{"compound": "InAl2Ga3N6", "space_group": "#1", "method": "DFT-PBEsol", "effective mass of electrons [mₑ]": 0.20}
{"compound": "Hf2PbSiO8", "space_group": "I-4m2", "method": "mBJ", "effective mass of electrons [mₑ]": 0.86}
{"compound": "Bi4PO4Cl", "space_group": "#12", "method": "DFT-PBE", "effective mass of electrons [mₑ]": 0.20}
{"compound": "InSc2GaO6", "space_group": "#146", "method": "DFT-PBEsol", "effective mass of electrons [mₑ]": 0.43}
{"compound": "RbNaTiO3", "space_group": "#15", "method": "DFT-PBEsol", "effective mass of electrons [mₑ]": 1.80}
{"compound": "LuScSi2O7", "space_group": "C2", "method": "DFT-PBEsol", "effective mass of electrons [mₑ]": 2.04}
{"compound": "orthorhombic germanium monosulfide", "space_group": "#62", "method": "GLLB-SC", "effective mass of electrons [mₑ]": 0.28}
{"compound": "W2S3Se", "space_group": "Cm", "system": "sheet, 3 layers", "method": "DFT-PBEsol", "remark": "doubtful", "effective mass of electrons [mₑ]": 0.52}
{"compound": "Hf2ZrTiO8", "space_group": "#82", "method": "SCAN", "effective mass of electrons [mₑ]": 2.86}
{"compound": "YSc3In2N6", "space_group": "#12", "method": "DFT-PBEsol", "effective mass of electrons [mₑ]": 0.30}
{"compound": "Li4Ta3NbO12", "space_group": "#146", "method": "DFT-PBEsol", "remark": "doubtful", "effective mass of electrons [mₑ]": 1.14}
{"compound": "MgCdHgTe3", "space_group": "#44", "method": "DFT-PBE", "effective mass of electrons [mₑ]": 0.07}
{"compound": "brucite MgH2O2", "space_group": "#164", "system": "ultrathin sheet, 1-layer", "method": "DFT (LDA)", "remark": "doubtful", "effective mass of electrons [mₑ]": 0.51}
{"compound": "Ga2Al3P3As2", "space_group": "Imm2", "method": "PW91", "remark": "doubtful", "effective mass of electrons [mₑ]": 0.38}
{"compound": "Lu3AlO6", "space_group": "#148", "method": "DFT-PBE", "effective mass of electrons [mₑ]": 0.40}
{"compound": "SnSSe", "space_group": "#156", "system": "ultrathin sheet, 4L", "method": "PBE+D3(BJ)", "effective mass of electrons [mₑ]": 0.36}
{"compound": "MnP2SnS6", "space_group": "#5", "method": "rev-vdW-DF2", "remark": "doubtful", "effective mass of electrons [mₑ]": 2.82}
{"compound": "GaAl5As2P4", "space_group": "#6", "method": "DFT-PBEsol", "remark": "doubtful", "effective mass of electrons [mₑ]": 0.32}
{"compound": "Pb2GeSi9C12", "space_group": "#156", "method": "DFT-r2SCAN", "effective mass of electrons [mₑ]": 0.59}
{"compound": "chromium silicon telluride", "space_group": "#148", "method": "PBE+D3(BJ)", "remark": "doubtful: the gap is so narrow that the bands may be inverted", "effective mass of electrons [mₑ]": 0.93}
{"compound": "MgCdZn2O4", "space_group": "Amm2", "method": "DFT-PBEsol", "effective mass of electrons [mₑ]": 0.18}
{"compound": "SnTiSiO6", "space_group": "#1", "method": "DFT-PBE", "effective mass of electrons [mₑ]": 1.30}
{"compound": "Ge8S4TeSe3", "space_group": "#8", "method": "rev-vdW-DF2", "effective mass of electrons [mₑ]": 0.30}
{"compound": "K3TlCl4", "space_group": "#221", "method": "DFT-PBE", "effective mass of electrons [mₑ]": 0.52}
{"compound": "Mg3Zn2CdTe6", "space_group": "#8", "method": "DFT-PBEsol", "effective mass of electrons [mₑ]": 0.11}
{"compound": "BaCaHf2O6", "space_group": "#121", "method": "mBJ", "effective mass of electrons [mₑ]": 1.09}
{"compound": "ScCu3In2O6", "space_group": "#12", "method": "DFT-PBEsol", "effective mass of electrons [mₑ]": 0.62}
{"compound": "In4Se3S", "space_group": "#31", "method": "r2SCAN+D4", "effective mass of electrons [mₑ]": 0.12}
{"compound": "Li4H8O4Br3Cl", "space_group": "#6", "method": "DFT-PBEsol", "effective mass of electrons [mₑ]": 0.39}
{"compound": "LaLuAl2O6", "space_group": "I-42m", "method": "DFT-PBE", "effective mass of electrons [mₑ]": 0.73}
{"compound": "Li4PH", "space_group": "#88", "method": "DFT-PBEsol", "effective mass of electrons [mₑ]": 0.33}
{"compound": "Ca8BiSb3O2", "space_group": "#38", "method": "rSCAN", "effective mass of electrons [mₑ]": 0.24}